DFT results

Task: estimate the DFT (r2SCAN) result for Zr5Bi3 (P63/mcm).
Answer: maximum local magnetic moment 0.24 μ_B, magnetization 0.08 T, absolute spin polarisation at the Fermi level 16 % and energy of the lowest non-ferromagnetic order relative to the ferromagnetic state 14 meV per magnetic atom

Q: What does DFT (r2SCAN) give for VLiH3 (R-3c, No. 167)?
A: The V/N is 8 A^3/atom.